Compound	Space group	System	experiment	Theory	Remark	Result
silicon oxycarbide (amorphous, 9 at% C, 0 at% H, model formula Si42C10O64)	-	one H2O molecule, saddle-point configuration at one model cell's migration bottleneck, inside a ring containing 7 Si, 2 C and 5 O, centre 1.54 Å from the nearest atom of the guest-free glass, minimum guest–host distance 1.69 Å (H–O)	-	r2SCAN+rVV10	the glass is a bond-switching model; for the intact gas, which may also react with the glass	harmonic vibrational frequency of the guest's highest mode with the glass atoms frozen 3620 cm^-1; 2nd largest harmonic wavenumber of the guest species with the host immobilized 3540 cm^-1; 3rd highest harmonic vibrational wavenumber of the guest in the rigid glass 1610 cm^-1; 4th highest harmonic frequency of the guest (host atoms fixed) 750 cm^-1; 5th highest harmonic frequency of the guest (host atoms fixed) 600 cm^-1; 6th highest harmonic frequency of the guest (host atoms fixed) 490 cm^-1
amorphous InGaZnO4 with a low mass density of 5.24 g cm⁻³	-	O atom (bonded to 1 In, 1 Ga and 2 Zn at 1.87 to 2.38 Å), no defects, quench #8	-	HSE06 on r2SCAN geometries	such values missed their lab check; a learned potential made the glass	¹⁷O QCC (C_Q) -3.31 MHz
free-standing (01-11) film of 8 cation layers cut from hexagonal (P-3m1) La2O3	-	pristine surface, indexed using lattice parameters 3.9, 3.9 and 6.1 Å	-	r2SCAN+rVV10	this method missed its lab check	surface relaxation of the metal-layer spacing d_1,2 compared with the bulk crystal (first layer outermost, mean of both surfaces) -1.6 %; surface relaxation of the metal-layer spacing d_2,3 compared with the bulk crystal (first layer outermost, mean of both surfaces) 0.8 %; surface relaxation of the metal-layer spacing d_3,4 compared with the bulk crystal (first layer outermost, mean of both surfaces) -0.2 %; surface relaxation of the metal-layer spacing d_4,5 compared with the bulk crystal (first layer outermost, mean of both surfaces) 0.1 %
Mo (411) surface	#229	unreconstructed (211) vicinal	Mo (bcc, Im-3m): mean surface energy 2.2 J/m²	LDA on rescaled PBEsol geometries	not checked against measurements	surface energy γ 3.58 J m-2